First-principles data

a-W3.5Te28.6O67.8 by DFT-r2SCAN (remark: a learned potential made the glass) → low-frequency dielectric constant 26.0
amorphous Si81Na14Ti5 oxide by r2SCAN with HSE06's shift (remark: a learned potential made the glass) → refractive index at 633 nm 1.506
a-Ta16.6Ba6.1Ti5.4Nb3.8O68.1 by DFT-r2SCAN (remark: a learned potential made the glass) → low-frequency dielectric constant 20.6
a-Al26.3Si9.8Ca4.9O49N10 by r2SCAN+rVV10 (remark: a learned potential made the glass) → volumetric mass density 2.962 g/cm³, Young's modulus 135 GPa, average cation coordination 4.53, mean bond length 1.891 angstrom, formation energy -2.82 eV atom⁻¹